Simulation summary

## InGaPSb (space group #25), (001) biaxial strain, ε∥ = +2%, ε⊥ = 0
PET-OMAD-S (machine-learned potential) results
E_strain: 7.911 meV atom⁻¹
average in-plane stress (σxx + σyy)/2 (tensile > 0): 2.221 GPa

## VTa₂Sc (space group #25)
PET-OMat-S (machine-learned potential) results
cell volume per atom: 18.3 Å³/atom